r2SCAN+rVV10 predicts that AuSbSe (Pca21, orthorhombic) has a hole mass (along a) of 0.35 m_e, a hole mass (along c) of 0.47 m_e and a hole mass (along b) of 2.2 m_e. r2SCAN+U shifted to the HSE06 gap predicts that chromium antimonate (P21/c, monoclinic) has a refractive index at 589 nm (at 32° from a) of 2.05, a refractive index at 589 nm (along b) of 2.05 and a refractive index at 589 nm (at 55° from c) of 2.20.